Calculations on Rh2Ta (C2/m, no. 12) with OFR2 (remark: doubtful: it includes the strain energy of another functional's geometry) yield an E_f of -0.55 eV/atom.